DFT results

Within r2SCAN+rVV10, triclinic Ba(OH)I·4H2O (P-1, No. 2) is found to have an exfoliation energy of 30.7 meV/Å², an exfoliation energy of 46 meV/atom and an exfoliation energy without relaxing the layer of 53.2 meV/Å².
a (10-13)-oriented trigonal AlSiSe3 surface (P-31m, No. 162) (top layer Se, then Se, a half-occupied layer of Si, Se, Al, Se and Se) was studied in r2SCAN+rVV10, where its surface energy equals 0.30 J/m².
Within r2SCAN+rVV10, a (001)-oriented monoclinic ErBa2Cl7 surface (P21/c, No. 14) (top layer Cl, then Ba, Cl and Cl) is found to have an outer atoms move out from slab middle (Cl) of -0.06 Å.
Pb6LaO7Cl (C2/m) was studied in r2SCAN+rVV10, where its exfoliation energy equals 22.1 meV/Å², its exfoliation energy equals 55 meV/atom, its layer ionisation energy equals 4.62 eV and its layer electron affinity equals 1.96 eV.
The (010) surface of Sr2GdSbO6 (P21/c) (ending in O over O and SrO, from the bulk band edges) was studied in r2SCAN, where its ionization potential equals 6.36 eV.
The (10-10) surface of Mn3CrS6 (R-3) (ending in Mn3CrS6 over Mn3CrS6) was studied in r2SCAN, where its outer atoms move out from slab middle (Cr) equals -0.49 Å.
Within r2SCAN with HSE06 band edges, Cu on Al's site in AgCuAl2S4 (I-42m) is found to have a unpaired electrons (charge +2) of 4, a unpaired electrons (charge 0) of 2, a unpaired electrons (charge -1) of 1 and a unpaired electrons (charge -2) of 0.00.
Within HSE06, a (100)-oriented orthorhombic PbCrO4B surface (Pnma, No. 62) (top layer O (out of 3 O), then B, 2 O (out of 3 O) and O, from the bulk band edges) is found to have an ionization potential of 6.94 eV.
Within r2SCAN with HSE06 band edges, a F_O center in cubic zirconium oxide sulfide (remark: further charges may be stable) is found to have a unpaired electrons (charge +1) of 0.00 and a unpaired electrons (charge 0) of 1.
Cr on Ga's site in CuAu-ordered InGaP2 (P-4m2) was studied in r2SCAN with HSE06 band edges, where its transition level above valence band (+1/0) equals 0.31 eV, its transition level below conduction band (+1/0) equals 1.44 eV, its transition level above valence band (0/-1) equals 0.96 eV and its transition level below conduction band (0/-1) equals 0.79 eV.
A (0001)-oriented surface of hexagonal strontium digallide (SrGa2) (P6/mmm, No. 191) (top layer a half-occupied layer of Sr, then 2 Ga) was studied in r2SCAN, where its outer atoms move out from slab middle (Sr) equals -0.45 Å.
Within HSE06, a V_N center in β-trigermanium tetranitride (P63/m, No. 176) (site 6h at 0.33 0.3 0.25) (remark: further charges may be stable) is found to have a transition level above valence band (+1/-1) of 2.42 eV, a transition level below conduction band (+1/-1) of 1.28 eV, a transition level above valence band (-1/-2) of 3.64 eV and a transition level below conduction band (-1/-2) of 0.06 eV.
A V_Zr center in tetragonal ordered Hf0.5Zr0.5O2 (P-4m2, No. 115) (in the growth that favours it most) was studied in r2SCAN with HSE06 band edges, where its formation energy with Fermi level in mid gap equals 1.03 eV.
a (10-10)-oriented hexagonal TaLaGe3 surface (P63/mmc, No. 194) (top layer Ge, then La) was studied in r2SCAN, where its tensile surface stress averaged over directions equals 1.8 N/m.
Within r2SCAN, the (10-1) surface of Ca3Al2As4 (C2/c) (ending in Al over CaAs) is found to have a surface energy of 0.57 J/m².
Within r2SCAN+rVV10, the (01-12) surface of gray As (R-3m) (ending in As over As) is found to have a surface energy of 0.39 J/m².